Simulation summary

formula; symmetry; method; isotropic aggregate VP [km/s]; transverse sound velocity vt of the polycrystalline aggregate [km/s]; θD from elastic constants [K]; experimental value
Ba2RuTaO6; Fm-3m; PET-OMat-S (machine-learned potential); 5.814; 3.165; 439.6; -
Y6InGa2P3; C2/m; r²SCAN; 4.920; 2.793; 316.1; -
In2Al4AsP3Sb2; C2; PET-MAD-S 1.6 (machine-learned potential); 5.051; 2.769; 313.2; -
Sr4Au4In3Ag; P1; r²SCAN; 2.943; 1.365; 153.7; -
Co4Al5Si3; P-43m; GAM; 6.995; 3.428; 479.4; -
InAl3GaPAs4; Cm; PET-OMAD-S (machine-learned potential); 5.134; 2.840; 329.9; -
antiperovskite Cr3GaN; Pm-3m; PET-OMAD-S (machine-learned potential); 7.341; 4.022; 604.6; -
rock-salt SnSe; Fm-3m; PET-OMAD-S (machine-learned potential); 3.720; 1.895; 212.6; "SnSe (Pnma): transverse speed of sound = 1250 m/s (ultrasonic pulse echo), Debye temperature = 142 K (single crystal, 300 K, from elastic constants, from sound velocities along b, ultrasonic pulse-echo); SnSe (α, Pnma): longitudinal speed of sound = 2717 m/s"
CaCu4Sn; F-43m; MACE-MPA-0 (machine-learned potential); 4.076; 2.044; 271.1; -
Y3AlC; Pm-3m; PET-OMAD-S (machine-learned potential); 6.138; 3.871; 448.4; -
Co2Al2PbSi; Imma; GGA-PBEsol; 5.232; 2.958; 395.4; -
Mg2Cd2SeS3; P1; GGA-PBEsol; 4.215; 2.036; 238.1; -
Mg2Zn3CdSe4Te2; Cm; GGA-PBEsol; 3.894; 1.928; 216.1; -
Si2Se3S; C2; r²SCAN; 3.773; 2.278; 255.0; -
NiGe2; Pnnm; GGA-PBEsol; 5.247; 2.877; 386.4; -
LiTiRuAs; F-43m; PET-OMat-S+D3(BJ) (machine-learned potential); 6.004; 3.215; 452.8; -
half-Heusler NbIrGe; -; PET-OMAD-S (machine-learned potential); 4.967; 2.204; 284.1; -
LiYAuTl; F-43m; GGA-PBEsol; 3.546; 1.928; 237.0; -
Na3AgAu2C6; C2/m; GGA-PBEsol; 3.999; 2.184; 276.9; -
Ti2GaN; R3m; GGA-PBEsol; 7.438; 4.458; 629.8; -
ZnCu7; Fm-3m; PET-OMat-S (machine-learned potential); 4.693; 2.241; 327.2; -
Zr8CuAgGa2; P422; GGA-PBEsol; 4.695; 2.166; 269.7; -
double perovskite Ba2ErBiO6; -; MACE-MPA-0 (machine-learned potential); 5.108; 2.971; 386.9; -
Hf4GeC3; Pm-3m; GGA-PBEsol; 5.669; 3.392; 463.5; -